Simulation summary

ZnSiN<sub>2</sub> in R3m by DFT (PBEsol) → formation energy -0.6 eV/atom
LaYCu<sub>2</sub>Si<sub>2</sub> in P-3m1 by PET-MAD-S 1.6 (machine-learned potential) (remark: without LO-TO splitting) → highest zone-center phonon frequency 278 cm-1
Rh<sub>3</sub>Ru in Pm-3m by DFT-LDA → density of states within about 0.2 eV of the Fermi level 1.209 states/eV per atom, mean Fermi velocity 5.141 10⁵ m/s
Ca<sub>2</sub>La<sub>4</sub>In<sub>2</sub>SO in I4/mmm by hybrid DFT (HSE06) → calculated band gap 0.0 eV
SnGe<sub>2</sub>SiO<sub>8</sub> in P2/m by MACE-MPA-0 (machine-learned potential) (remark: without LO-TO splitting) → highest zone-center phonon frequency 807 cm-1
Sn<sub>2</sub>CuIn in P4/mmm, on the lattice of Ag2CuIn by HSE03 → calculated band gap 0.0 eV
WTaGe<sub>2</sub>Si<sub>2</sub> in Amm2 by DFT-LDA → volume 14 Å³/atom
Mg<sub>4</sub>CuAl in I422 by DFT (PBEsol) → volume 19 Å³/atom
CsNaHgSe2 in I-4m2 by hybrid DFT (HSE06) (remark: without LO-TO splitting) → highest zone-center phonon frequency 229 cm-1
Cd<sub>3</sub>Zn<sub>3</sub>SeTe<sub>5</sub> in P3m1, at 2 GPa by Stillinger-Weber (force field) (remark: without LO-TO splitting) → highest zone-center phonon frequency 299 cm-1
NiS<sub>6</sub>F<sub>2</sub> in C2/m by DD-r2SCANH+SOC → calculated band gap 3.0 eV
PtPbSeTe in Pmn21 by rSCAN → density of states within about 0.2 eV of the Fermi level 0.378 states/eV per atom
In<sub>2</sub>Al<sub>3</sub>As<sub>3</sub>P<sub>2</sub> in R3m, +1% biaxial strain in the (0001) plane, other dimensions held by DFT (r2SCAN) → energy relative to the unstrained cell 2.632 meV/atom, mean in-plane stress, positive in tension 1.719 GPa
Ti<sub>2</sub>Pd<sub>2</sub>InGa in P-6m2 by DFT (r2SCAN) → formation energy -0.6 eV/atom
NaKInGaF<sub>6</sub> in F-43m by optB88-vdW (remark: doubtful) → hole mass (harmonic mean over directions) 1.664 m_e
MgLa<sub>2</sub>YN in P4/mmm by SevenNet-l3i5 (machine-learned potential) → volume 26 Å³/atom